Computed values

With r²SCAN on r²SCAN+rVV10 geometries, we obtain for a surface Zr atom (bonded to 6 O and H, and to C of the adsorbate; 1.5 Å below the adsorbate-free surface's top heavy atom) beside intact adsorbed Zr(NEtMe)4 on pristine monoclinic ZrO2(-111) (surface coverage 0.75 nm⁻²) a Bader effective charge of zirconium in the ground state of 2.61 e.
Calculations on the (Zr_Al–Ga_Al) defect complex in α-Al2O3 (R-3c) (charge -1, atom: Zr with 6 O at 2.05 to 2.18 Å and 1 Ga at 2.52 Å, part of the defect) with DFT-r2SCAN yield a ground-state partial charge on zirconium from Bader analysis of 2.31 e.